First-principles data

Formula  Symmetry  Functional  Electronic density of states near the Fermi level (within about 0.2 eV) [states/eV per atom]  Average v_F [10⁵ m/s]  DOS spin polarization near E_F [%]  max. atomic spin moment m_s [μB]
KMnSe2  I-4m2  TM  0.392  3.494  100  3.809